{"formula": "rutile WO2 (100)", "sg": "P42/mnm", "case": "12.5 Å thick", "xc": "PBEsol", "work function [eV]": 6.07, "lab value": "WO2 (P21/c): work function = 4.95 eV"}
{"formula": "HfSi2", "case": "(001)-oriented slab, approximately 9 Å thick, with Ta on the outermost Hf sites", "xc": "r²SCAN", "work function [eV]": 4.48}
{"formula": "SnPtSe4", "case": "Bi at the Sn position (Bi_Sn) in a sheet, dopant: Bi, 25%", "xc": "PBE", "work function [eV]": 5.20}
{"formula": "PtTe (11-20)", "sg": "R-3m", "case": "4.0 Å thick", "xc": "vdW-DF-C09", "work function [eV]": 4.64}
{"formula": "HfSeTe", "sg": "P3m1", "case": "sheet, 3 layers", "xc": "LDA", "remark": "doubtful", "work function [eV]": 5.14}
{"formula": "Ta2TiC3 (010)", "sg": "Immm", "case": "8.9 Å thick", "xc": "BLYP", "work function [eV]": 3.35}
{"formula": "SnSSe", "case": "As at the Se position (As_Se) in a sheet, dopant: As, 14.3%", "xc": "r²SCAN", "remark": "doubtful", "work function [eV]": 6.08}
{"formula": "ScIn3", "case": "(111)-oriented slab, ≈13-Å-thick layer", "xc": "PBEsol", "work function [eV]": 4.12}
{"formula": "CaNi2Si (10-10)", "sg": "P63/mmc", "case": "6.8 Å thick", "xc": "PBEsol", "work function [eV]": 3.48}
{"formula": "WNbO4 (010)", "sg": "Cmmm", "case": "10.6 Å thick", "xc": "PBEsol", "work function [eV]": 4.61}
{"formula": "TaNb3C2S4", "case": "nanosheet", "xc": "r²SCAN", "remark": "doubtful", "work function [eV]": 5.73}
{"formula": "MoSSe", "sg": "P63mc", "case": "nanosheet, 4L", "xc": "r²SCAN", "remark": "doubtful", "work function [eV]": 6.00}